Formula, Space group, Theory, Calculated smallest direct gap [eV]
Ag2CdGeTe4, I-42m, HSEsol, 0.434